Computed values

Compound  Symmetry  Case  Functional  Result
LaRhBiO6  P312, No. 149  -  optB88-vdW  density of states within about 0.2 eV of the Fermi level 0.531 states/eV per atom; spin polarisation near the Fermi level -56.36 %; largest spin moment on one atom 0.540 μB
wurtzite MgSe  -  +3.6% biaxial strain in the (11-20) plane, other dimensions held  r2SCAN-L  energy relative to the unstrained cell 22.41 meV/atom; mean in-plane stress, positive in tension 3.614 GPa